Simulation summary

Task: estimate the DFT (r2SCAN) result for La2In3 [P4/mbm, tetragonal].
Answer: real part of the relative permittivity at 633 nm -4.7 and imaginary part of the dielectric function at 633 nm 24

Q: What does DFT (r2SCAN) give for Sc5RhCu4 [P4/mmm, tetragonal]?
A: The unscreened Drude plasma energy is 4.88 eV, the minimum Drude plasma frequency over polarization directions is 4.39 eV, the lowest bulk plasmon energy is 12.81 eV, the plasmonic quality factor −ε_1/ε_2 at 633 nm is 0.45, the total solar absorptance of an opaque surface is 41 % and the visible transmittance T_vis at a film thickness of 10 nm is 51 %.

Q: What does DFT (r2SCAN) give for Ca2MgPd2 [Immm, orthorhombic]?
A: The modulus of elasticity in shear is 25.8 GPa, the Young's modulus (Y) is 67.5 GPa, the Poisson's ratio (μ) is 0.31, the density is 4.65 g cm⁻³, the inverse volume compressibility is 57.9 GPa and the Ranganathan–Ostoja-Starzewski anisotropy index is 0.25.

Task: estimate the r2SCAN + SOC result for V4Co5As5 [I-4, tetragonal].
Answer: valence-band spin splitting Δ_v 0.00 meV and spin splitting of the conduction band 0.00 meV

Q: What does DFT (r2SCAN) give for Rh2HfGa [I4/mmm, tetragonal]?
A: The 4d-projected local density of states at the Fermi level per eV per rhodium atom is 0.20, the 5d-projected local density of states at the Fermi level per eV per hafnium atom is 0.25, the 4s-projected local density of states at the Fermi level per eV per gallium atom is 0.014 and the 4p-projected local density of states at the Fermi level per eV per gallium atom is 0.19.

Task: estimate the DFT (r2SCAN) result for Ba2BiScO6 [Fm-3m].
Answer: mean Bader atomic volume of barium 22.5 Å^3, mean Bader atomic volume of bismuth 11.8 Å^3, mean Bader atomic volume of scandium 8.2 Å^3 and mean Bader atomic volume of oxygen 13.7 Å^3

Task: estimate the DFT (r2SCAN) result for Sc2Pt3In2 [C2/m, monoclinic].
Answer: unscreened Drude plasma energy 3.52 eV, minimum Drude plasma frequency over polarization directions 2.24 eV, lowest bulk plasmon energy 12.20 eV, total solar absorptance of an opaque surface 44 %, visible transmittance T_vis at a film thickness of 10 nm 24 % and width of the photon-energy range with hyperbolic dispersion 0.16 eV

Task: estimate the DFT (r2SCAN) result for AuScS2 [P2/c, monoclinic].
Answer: electron effective mass at 14° from the a axis 0.30 m_0, effective mass of electrons at an angle of 14° to the normal of the ab plane 0.77 m_0 and electron m* (∥ b) 1.1 m_0